First-principles data

compound  space group  case  functional  remark  defect formation enthalpy ΔH_f [eV]
wolframite-type scandium orthotantalate  -  neutral Ta_Sc defect, 24-atom simulation cell, with respect to the elemental phases  PBEsol  -  4.61
Ge3Hf3N8  R3  neutral H_i defect, 28-atom simulation cell, with respect to the elemental phases  PET-OMat-S (machine-learned potential)  -  -0.12
Mo2Ta3W  Amm2  neutral Ta_Mo defect (8-fold site), 24-atom simulation cell, with respect to the elemental phases  PET-OMAD-S (machine-learned potential)  -  0.03
AlCo2Ti  P4/mmm  neutral Al_Ti defect, 32-atom simulation cell, with respect to the elemental phases  PBEsol  -  -0.53
WVSe2Te2  P-6m2  neutral Se interstitial, 24-atom cell, from the pure elements  r2SCAN  doubtful: it includes the strain energy of another functional's geometry  2.08
Al4As2PSb  P3m1  neutral V_As defect (site 1 of 2), 32-atom simulation cell, with respect to the elemental phases  TPSS  doubtful: it includes the strain energy of another functional's geometry  3.52
CrAu7  Fm-3m  neutral Au vacancy (next to 12 Au), 32-atom cell, Cr-rich  r2SCAN  doubtful: it includes the strain energy of another functional's geometry  0.04
AlInN2  P3m1  neutral V_N defect (next to 1 Al and 3 In), 36-atom simulation cell, with respect to the elemental phases  WC  doubtful: it includes the strain energy of another functional's geometry  2.20
Pt3S2Se6Sn  P3m1  neutral V_Se defect (site 5 of 6), 36-atom simulation cell, with respect to the elemental phases  r2SCAN+D3(BJ)-ATM  doubtful: it includes the strain energy of another functional's geometry  2.07
Al2PSb  P3m1  neutral Sb-on-P antisite, 36-atom cell, from the pure elements  PET-OMat-S (machine-learned potential)  -  0.70
AlIn2O6Y  R3  neutral In_Y defect, 40-atom simulation cell, with respect to the elemental phases  r2SCAN  -  4.97
CNTaTi  R3m  neutral V_Ti defect, 28-atom simulation cell, with respect to the elemental phases  rev-vdW-DF2  doubtful: it includes the strain energy of another functional's geometry  4.16
Mo2SeTe7W2  Pm  neutral V_W defect (next to 2 Se, 4 Te and 2 W), 24-atom simulation cell, with respect to the elemental phases  rVV10  -  1.59
Cd3S4Zn  P3m1  neutral V_Cd defect (site 2 of 3), 32-atom simulation cell, with respect to the elemental phases  revPBE  doubtful: it includes the strain energy of another functional's geometry  3.37
CdInGaO4  Imma  neutral In vacancy, 28-atom cell, from the pure elements  PBE  -  7.97
Cd2SSe  R3m  neutral V_Cd defect (next to 1 S and 3 Se), 28-atom simulation cell, with respect to the elemental phases  PET-OMat-S (machine-learned potential)  -  3.40
delafossite AlAuO2  R-3m  neutral V_Au defect, 28-atom simulation cell, with respect to the elemental phases  PET-OMat-S (machine-learned potential)  -  -0.12
Al2SeTe  -  neutral V_Se defect in a sheet, 36-atom simulation cell, with respect to the elemental phases  PBEsol  -  3.60
rutile-type zirconium oxide  P4_2/mnm  neutral V_Zr defect, 24-atom host supercell, Zr-rich regime  LDA  doubtful: it includes the strain energy of another functional's geometry  17.58
BaCa2OPb  P4/mmm  neutral V_Ba defect, 30-atom simulation cell, with respect to the elemental phases  PBEsol  doubtful: it includes the strain energy of another functional's geometry  1.99
cubic indium sesquioxide  -  neutral O_i defect, 40-atom host supercell, O-rich regime  MACE-MPA-0 (machine-learned potential)  -  1.47
S3SeSn2  -  neutral Sn_Se defect in a sheet, 36-atom simulation cell, with respect to the elemental phases  r2SCAN  doubtful: it includes the strain energy of another functional's geometry  1.73
WGe2  I4/mmm  neutral H interstitial, 48-atom cell, W-rich  optB88-vdW  doubtful: it includes the strain energy of another functional's geometry  1.33
zirconium triselenide  P2_1/m  neutral V_Zr defect, 32-atom host supercell, Se-rich regime  PBE+D3(BJ)  -  2.32